Calculations on Mg3Rh2Ga9 (Immm) with DFT (r2SCAN) yield an imaginary part of the interband dielectric function at 3 eV of 20 and an imaginary part of the interband dielectric function at 5 eV of 8.1.
Calculations on tetragonal NaLi₂NpO₄ (#119) with r2SCAN+U yield an electric field gradient (EFG) V_zz at sodium nuclei of 0.23 ×10²¹ V/m², a η of the EFG at Na of 0.09, an absolute value of eQV_zz/h at the sodium nucleus of 0.570 MHz and a highest-frequency Na NQR line of 0.285 MHz.
With r2SCAN shifted to the HSE06 gap, we obtain for Cs2PbPdF6 (Fm-3m) a direct optical absorption onset E_onset at 10 μm⁻¹ of 3.45 eV, an absorption coefficient at 589 nm from direct transitions of 0.00 per μm and an ideal solar cell efficiency for a 0.5 μm thick absorber with direct absorption only of 2.4 %.
With DFT (r2SCAN), we obtain for tetragonal Na₂BaSiO₄ (#121) an absolute value of eQV_zz/h at the oxygen nucleus of 2.39 MHz and a highest-frequency O NQR line of 0.702 MHz.